Simulation summary

1. α-aluminium oxide, sodium dopant on an aluminum site (Na_Al), charge -2, C3 symmetry, atom: the defect's Na, with 6 O as neighbours: r²SCAN on-site force constant (stiffest axis, with all other atoms held) 15.4 eV/Å², on-site force constant (middle axis, with all other atoms held) 15.3 eV/Å², on-site force constant (softest axis, with all other atoms held) 10.0 eV/Å²
2. ferroelectric orthorhombic hafnium dioxide, oxygen-silicon pair (O_i–Si_Hf), charge +1, C1 symmetry, atom: the defect's Si, with 6 O as neighbours: r²SCAN on-site force constant (stiffest axis, with all other atoms held) 35.8 eV/Å², on-site force constant (middle axis, with all other atoms held) 23.4 eV/Å², on-site force constant (softest axis, with all other atoms held) 18.3 eV/Å²
3. wurtzite aluminum nitride, hydrogen-beryllium pair (H_i–Be_Al), charge 0, C3v symmetry, atom: the defect's H, with 1 N as neighbours: r²SCAN on-site force constant (stiffest axis, with all other atoms held) 43.8 eV/Å², on-site force constant (middle axis, with all other atoms held) 1.66 eV/Å², on-site force constant (softest axis, with all other atoms held) 1.46 eV/Å², harmonic zero-point energy with H less that with D 83 meV
4. anatase titania (space group I4_1/amd), hydrogen-yttrium pair (H_i–Y_Ti), charge 0, C1 but nearly Cs symmetry, atom: the defect's H, with 1 O as neighbours: r²SCAN on-site force constant (stiffest axis, with all other atoms held) 46.2 eV/Å², on-site force constant (middle axis, with all other atoms held) 3.02 eV/Å², on-site force constant (softest axis, with all other atoms held) 1.58 eV/Å², harmonic zero-point energy with H less that with D 90 meV
5. zincblende cadmium telluride, phosphorus-silver pair (P_Te–Ag_Cd), charge +2, Cs symmetry, atom: the defect's P, with 1 Ag and 2 Te as neighbours: r²SCAN (remark: the structure may be metastable in r2SCAN) on-site force constant (stiffest axis, with all other atoms held) 9.46 eV/Å², on-site force constant (middle axis, with all other atoms held) 6.93 eV/Å², on-site force constant (softest axis, with all other atoms held) 5.90 eV/Å²
6. B4 zinc(II) oxide, sodium-silver pair (Na_Zn–Ag_Zn), charge -1, Cs symmetry, atom: the defect's Na, with 4 O as neighbours: r²SCAN on-site force constant (stiffest axis, with all other atoms held) 7.27 eV/Å², on-site force constant (middle axis, with all other atoms held) 6.62 eV/Å², on-site force constant (softest axis, with all other atoms held) 6.05 eV/Å²
7. 2H-molybdenum(IV) sulfide, fluorine-carbon pair (F_S–C_S), 2H polytype, at the measured lattice, charge -1, Cs symmetry, atom: the defect's F, with 3 Mo and 1 C as neighbours: r²SCAN on-site force constant (stiffest axis, with all other atoms held) 9.67 eV/Å², on-site force constant (middle axis, with all other atoms held) 2.89 eV/Å², on-site force constant (softest axis, with all other atoms held) 2.70 eV/Å²
8. cubic indium(III) phosphide (space group F-43m), phosphorus-carbon pair (P_In–C_P), charge +1, C3v symmetry, atom: the defect's C, with 1 P and 3 In as neighbours: r²SCAN (remark: further local modes may be missing) on-site force constant (stiffest axis, with all other atoms held) 16.0 eV/Å², on-site force constant (middle axis, with all other atoms held) 8.16 eV/Å², on-site force constant (softest axis, with all other atoms held) 8.14 eV/Å²